Calculated properties

Task: estimate the G₀W₀@PBEsol result for monoclinic NaMg2Bi2 (C2/m) (start: PBEsol).
Answer: lifetime of electrons at 2 eV by G0W0 from PBEsol 16.3 fs, inelastic mean free path of electrons at 2 eV by G0W0 from PBEsol 9.2 nm, lifetime of holes at 2 eV by G0W0 from PBEsol 5.6 fs, inelastic mean free path of holes at 2 eV by G0W0 from PBEsol 2.7 nm and inelastic mean free path of electrons at 5 eV by G0W0 from PBEsol 1.9 nm

Q: What does G₀W₀@PBEsol give for tetragonal Fe5SiB2 (I4/mcm)?
A: The lifetime of electrons at 2 eV by G0W0 from PBEsol is 2.5 fs, the inelastic mean free path of electrons at 2 eV by G0W0 from PBEsol is 0.7 nm, the inelastic mean free path of electrons at 5 eV by G0W0 from PBEsol is 0.4 nm, the lifetime of holes at 2 eV by G0W0 from PBEsol is 3.0 fs, the inelastic mean free path of holes at 2 eV by G0W0 from PBEsol is 0.3 nm and the ratio of majority to minority electrons' paths at 2 eV by G0W0 from PBEsol is 4.7.

Q: What does G₀W₀@PBEsol give for PdAu3H (P4/nmm) (start: PBEsol)?
A: The lifetime of electrons at 2 eV by G0W0 from PBEsol is 12.9 fs, the inelastic mean free path of electrons at 2 eV by G0W0 from PBEsol is 14.9 nm, the lifetime of holes at 2 eV by G0W0 from PBEsol is 16.1 fs, the inelastic mean free path of holes at 2 eV by G0W0 from PBEsol is 3.8 nm and the inelastic mean free path of electrons at 5 eV by G0W0 from PBEsol is 3.1 nm.

Q: What does G₀W₀@PBEsol give for tetragonal Fe5CoB2 (I-4m2) (start: PBEsol)?
A: The lifetime of electrons at 2 eV by G0W0 from PBEsol is 3.0 fs, the inelastic mean free path of electrons at 2 eV by G0W0 from PBEsol is 0.8 nm, the lifetime of holes at 2 eV by G0W0 from PBEsol is 4.5 fs, the inelastic mean free path of holes at 2 eV by G0W0 from PBEsol is 0.5 nm, the inelastic mean free path of electrons at 5 eV by G0W0 from PBEsol is 0.6 nm and the ratio of majority to minority electrons' paths at 2 eV by G0W0 from PBEsol is 12.1.

Q: What does G₀W₀@PBEsol give for hexagonal LuMn3B2 (P6/mmm)?
A: The lifetime of electrons at 2 eV by G0W0 from PBEsol is 3.6 fs, the inelastic mean free path of electrons at 2 eV by G0W0 from PBEsol is 1.2 nm, the inelastic mean free path of electrons at 5 eV by G0W0 from PBEsol is 0.6 nm, the lifetime of holes at 2 eV by G0W0 from PBEsol is 3.2 fs, the inelastic mean free path of holes at 2 eV by G0W0 from PBEsol is 0.5 nm and the ratio of majority to minority electrons' paths at 2 eV by G0W0 from PBEsol is 2.1.

Q: What does G₀W₀@PBEsol give for B2 VRu (Pm-3m) (start: PBEsol)?
A: The lifetime of electrons at 2 eV by G0W0 from PBEsol is 1.8 fs, the inelastic mean free path of electrons at 2 eV by G0W0 from PBEsol is 0.8 nm, the lifetime of holes at 2 eV by G0W0 from PBEsol is 9.3 fs, the inelastic mean free path of holes at 2 eV by G0W0 from PBEsol is 4.7 nm and the inelastic mean free path of electrons at 5 eV by G0W0 from PBEsol is 1.2 nm.

Task: estimate the G₀W₀@PBEsol result for monoclinic Mn3FeNi6 (Cm) (start: PBEsol).
Answer: lifetime of electrons at 2 eV by G0W0 from PBEsol 3.3 fs, inelastic mean free path of electrons at 2 eV by G0W0 from PBEsol 0.9 nm, lifetime of holes at 2 eV by G0W0 from PBEsol 2.3 fs, inelastic mean free path of holes at 2 eV by G0W0 from PBEsol 0.3 nm, inelastic mean free path of electrons at 5 eV by G0W0 from PBEsol 1.0 nm and ratio of majority to minority electrons' paths at 2 eV by G0W0 from PBEsol 32.9

Q: What does G₀W₀@PBEsol give for cubic Fe2CoPd (Fm-3m)?
A: The lifetime of electrons at 2 eV by G0W0 from PBEsol is 1.6 fs, the inelastic mean free path of electrons at 2 eV by G0W0 from PBEsol is 1.4 nm, the inelastic mean free path of electrons at 5 eV by G0W0 from PBEsol is 1.1 nm, the lifetime of holes at 2 eV by G0W0 from PBEsol is 3.4 fs, the inelastic mean free path of holes at 2 eV by G0W0 from PBEsol is 0.6 nm and the ratio of majority to minority electrons' paths at 2 eV by G0W0 from PBEsol is 19.6.